compound & space group & system & theory & remark & result \\
\hline
AuBiCuSn(11$\bar{2}$0) & #156 & 8.9 Å thick film & DFT-PBEsol & - & DOS within ~0.2 eV of E$_F$ 0.442 states/eV per atom \\
C49 TiSi2 & Cmcm & (100) surface, 7.1 Å film & DFT (LDA) & - & DOS within ~0.2 eV of E$_F$ 0.584 states/eV per atom \\
CuO & #131 & - & DFT-PBE & - & DOS within ~0.2 eV of E$_F$ 0.565 states/eV per atom; average band velocity magnitude at E$_F$ 2.909 10⁵ m/s \\
BaFe$_2$S$_4$(100) & #87 & 3.6 Å thick film & DFT (LDA) & doubtful & DOS within ~0.2 eV of E$_F$ 1.326 states/eV per atom \\
CuO$_2$Sn & #99 & 2D sheet, 1 ML & PBE+D3 & - & DOS within ~0.2 eV of E$_F$ 0.225 states/eV per atom \\
WMoSi2 & P-3m1 & (10-10) surface, 8.1 Å film & PW91 & - & DOS within ~0.2 eV of E$_F$ 0.658 states/eV per atom \\
AgAl$_2$Ni(010) & #12 & 4.3 Å thick film & DFT-PBE & - & DOS within ~0.2 eV of E$_F$ 0.824 states/eV per atom \\
hcp Hf(11$\bar{2}$0) & #194 & 8.0 Å thick film & DFT-PBE & doubtful & DOS within ~0.2 eV of E$_F$ 0.793 states/eV per atom \\
LaP$_2$Ru$_2$(101) & #139 & 3.8 Å thick film & DFT-PBE & - & DOS within ~0.2 eV of E$_F$ 1.052 states/eV per atom \\
WRh3 & P63/mmc & (0001) surface, 6.5 Å film & DFT (LDA) & - & DOS within ~0.2 eV of E$_F$ 1.361 states/eV per atom \\
AlGeSr & - & slab cut parallel to the (11$\bar{2}$0) plane, film thickness ~11 Å, plane indexed on the ordered lattice, Cu replacing the outermost Al atoms & DFT-PBEsol & - & DOS within ~0.2 eV of E$_F$ 0.336 states/eV per atom \\
AgCuInSn(11$\bar{2}$0) & #156 & 8.5 Å thick film & DFT-PBEsol & - & DOS within ~0.2 eV of E$_F$ 0.339 states/eV per atom \\
WReSe4 & Cm & 2D sheet, 1 monolayer & PBE+SOC & - & DOS within ~0.2 eV of E$_F$ 0.389 states/eV per atom \\
Ge$_2$PdPt & #26 & - & DFT-PBEsol & - & DOS within ~0.2 eV of E$_F$ 0.279 states/eV per atom \\
CoGeNiSi(100) & #4 & 9.1 Å thick film & r2SCAN+rVV10 & - & DOS within ~0.2 eV of E$_F$ 0.521 states/eV per atom \\
Pt$_2$YZr(010) & #38 & 5.3 Å thick film & PW91 & - & DOS within ~0.2 eV of E$_F$ 0.765 states/eV per atom \\
Cr$_2$MoS$_6$ & #12 & - & rev-vdW-DF2 & - & DOS within ~0.2 eV of E$_F$ 0.530 states/eV per atom; degree of spin polarisation around E$_F$ 35.01 %; highest spin moment of any atom 1.400 Bohr magnetons \\
hcp Tc(10$\bar{1}$0) & - & 7.1 Å thick film & DFT-PBE & - & DOS within ~0.2 eV of E$_F$ 1.088 states/eV per atom \\
CdSnTe$_2$ & #166 & - & DFT (LDA) & - & DOS within ~0.2 eV of E$_F$ 0.284 states/eV per atom; average band velocity magnitude at E$_F$ 6.899 10⁵ m/s \\
ScHf3 & - & (0001) film, about 10 Å thick & DFT-PBE & - & DOS within ~0.2 eV of E$_F$ 1.334 states/eV per atom \\
Se$_4$SnTa & #10 & - & PBE+D3(BJ) & - & DOS within ~0.2 eV of E$_F$ 0.421 states/eV per atom \\
CoHfNiSi$_2$(100) & #119 & 5.5 Å thick film & DFT-PBE & - & DOS within ~0.2 eV of E$_F$ 0.938 states/eV per atom; degree of spin polarisation around E$_F$ -6.67 %; highest spin moment of any atom 0.207 Bohr magnetons \\
δ-WN & P-6m2 & (11-20) surface, 5.7 Å film & DFT (LDA) & - & DOS within ~0.2 eV of E$_F$ 0.336 states/eV per atom \\
Al$_2$Cu(001) & #10 & 6.5 Å thick film & DFT (LDA) & - & DOS within ~0.2 eV of E$_F$ 0.400 states/eV per atom \\